{"compound": "Sc2Ge2Te5", "space_group": "P-3m1", "system": "+1% biaxial strain in the (11-20) plane, other dimensions held", "method": "r2SCAN+rVV10", "energy relative to the unstrained structure [meV/atom]": 1.300, "mean biaxial stress (tension positive) [GPa]": 0.770}